Computed values

compound & symmetry & experimental value & functional & gap slope with pressure [meV/GPa] & calculated gap slope with log volume [eV] & calculated least direct gap slope with log volume [eV] & hydrostatic bulk modulus [GPa] \\
\hline
triclinic Cs$_2$Al$_2$O(PO$_4$)$_2$ & P-1, No. 2 & - & r²SCAN & 144 & -4.29 & -4.24 & 29.8 \\
Li2TaNbO6 & P4mm & - & r²SCAN & -3.1 & 0.41 & 0.18 & 130 \\
ThGeO4 & I41/a & bulk modulus 184 GPa (scheelite) & r²SCAN & 34.8 & -6.55 & -6.55 & 189 \\
hexagonal ordered W$_{0.5}$Mo$_{0.5}$S$_2$ & P-6m2, No. 187 & - & r²SCAN+rVV10 & -33.6 & 1.37 & -1.00 & 40.9 \\
Sr3YRhO6 & R-3c & - & r²SCAN & 14.9 & -1.74 & -1.93 & 117 \\
Ca6Sb3As & P21/c & - & r²SCAN+rVV10 & -38.4 & 1.31 & 1.31 & 34.0 \\
orthorhombic Mg$_3$PN & Pnma, No. 62 & - & r²SCAN & -2.8 & 0.27 & 0.27 & 95.8 \\
monoclinic BiGa$_2$BO$_6$ & C2/c, No. 15 & - & r²SCAN & -4.0 & 0.49 & 0.15 & 120 \\